| Crystal | System | Method | Remark | net Bader charge per unit area on the bottom TiN layer [e/nm²] | Bader charge per area on the upper Ru (positive = electron loss) [e/nm²] |
|---|---|---|---|---|---|
| the N-terminated rock-salt TiN(111) / hcp Ru(0001) junction | listed from the bottom up, matched at 7:9 surface cells, strained by up to 1.2%, each crystal's close-packed rows turned from the last one's by 19° | DFT-r2SCAN | an idealized interface | -4.6 | 4.6 |